crystal & space group & case & theory & remark & formation enthalpy [eV] \\
\hline
Pt$_8$Sb & I4/mmm & neutral V$_{\mathrm{Pt}}$ (next to 10 Pt and 2 Sb), Sb-rich environment, 27 atoms per supercell & r2SCAN+rVV10+SOC & doubtful: it includes the strain energy of another functional's geometry & 0.36 \\